Simulation summary

r²SCAN gives YMnFeO4 [P2/m] a magnetization M of 0.00 Bohr magnetons per atom.

r²SCAN gives Mg2B3 [R-3m] a magnetization M of 0.00 Bohr magnetons per atom.

r²SCAN gives NaBiCd4O4(BO3)2 [Pnma] a magnetization M of 0.00 Bohr magnetons per atom.

r²SCAN predicts that BaPd6O8 [Fm-3m] (remark: the magnetic order is undecided) has a magnetization M of 0.11 Bohr magnetons per atom.

r²SCAN gives OsTe15O48 [R-3] (remark: the magnetic order is undecided) a magnetization M of 0.03 Bohr magnetons per atom.

r²SCAN predicts that Co3ZnB [Pm-3m] has a magnetization M of 0.85 Bohr magnetons per atom.

r2SCAN+rVV10 gives BaB2C5 [C2] a magnetization M of 0.00 Bohr magnetons per atom.

r²SCAN predicts that Fe7Co4Ga [P-1] has a magnetization M of 2.20 Bohr magnetons per atom.

r²SCAN predicts that ScZr2TaSnC3 [P6_3mc] has a magnetization M of 0.00 Bohr magnetons per atom.

r²SCAN gives SrCu2ZnSe3 [Pnma] a magnetization M of 0.00 Bohr magnetons per atom.

r2SCAN+rVV10 gives Ce2Y4Zr3O14Cl2F2 [P-3m1] a magnetization M of 0.00 Bohr magnetons per atom.

r²SCAN gives Nb5VGe5 [I222] (remark: the magnetic order is undecided) a magnetization M of 0.00 Bohr magnetons per atom.

PBEsol predicts that NpZr2C2N [P4/nmm] (remark: the magnetic order is undecided) has a magnetization M of 0.00 Bohr magnetons per atom.

HSEsol predicts that Mg7Be15In2Te24 [P1] has a magnetization M of 0.00 Bohr magnetons per atom.

r²SCAN predicts that VMo6Se8 [P1] has a magnetization M of 0.00 Bohr magnetons per atom.

r²SCAN gives Sr2(AsO4)Cl [Pbcm] a magnetization M of 0.00 Bohr magnetons per atom.

r²SCAN gives W2Ru5SiB2 [P4/mbm] a magnetization M of 0.00 Bohr magnetons per atom.

r²SCAN predicts that W3Al2Si4 [C2] has a magnetization M of 0.00 Bohr magnetons per atom.

r2SCAN+U predicts that SrFeO4 [P2_1/c] has a magnetization M of 0.00 Bohr magnetons per atom.

r²SCAN gives AgNiO2 [Cm] (remark: the magnetic order is undecided) a magnetization M of 0.00 Bohr magnetons per atom.

r2SCAN+rVV10 gives CsHf6N8 [P-3m1] a magnetization M of 0.00 Bohr magnetons per atom.

r2SCAN+rVV10 predicts that MgSe [Cmcm] has a magnetization M of 0.00 Bohr magnetons per atom.

r²SCAN gives TaW4Sb [I4/mmm] a magnetization M of 0.00 Bohr magnetons per atom.

PBEsol predicts that Ba3YIn2O4 [P21/m] has a magnetization M of 0.00 Bohr magnetons per atom.

r²SCAN predicts that Ta2GeB3 [Cmcm] has a magnetization M of 0.00 Bohr magnetons per atom.

r²SCAN predicts that CoAsP [P2_1/c] has a magnetization M of 0.00 Bohr magnetons per atom.

r2SCAN+rVV10 gives Tl2WO4 [C222_1] a magnetization M of 0.00 Bohr magnetons per atom.

r²SCAN predicts that RbRhTe2 [R-3m] has a magnetization M of 0.00 Bohr magnetons per atom.

rev-vdW-DF2 predicts that CuGa2Al(NH3)Se5 [Pmn2_1] has a magnetization M of 0.00 Bohr magnetons per atom.

r²SCAN gives Si3N4 [R3] a magnetization M of 0.00 Bohr magnetons per atom.

r2SCAN+rVV10 gives K2HgSnTe4 [I-42m] a magnetization M of 0.00 Bohr magnetons per atom.

PBEsol gives Ba2YBiO6 [R-3] a magnetization M of 0.00 Bohr magnetons per atom.